LDA run on ZrTiN₂ (R3̄m, No. 166) finished: lattice parameter a = 3.088 Å, cell parameter along the c axis = 15.08 Å, theoretical density = 6.685 g/cm3, mean NN distance = 2.156 Å, shortest interatomic distance d_min = 2.130 Å
PBE+D3(BJ) run on Sb₂Cl₃I₃ (P31m, No. 157) finished: lattice parameter a = 7.126 Å, cell parameter along the c axis = 6.395 Å, theoretical density = 4.314 g/cm3, mean NN distance = 2.823 Å, mean interlayer spacing ⟨d⟩ = 6.396 Å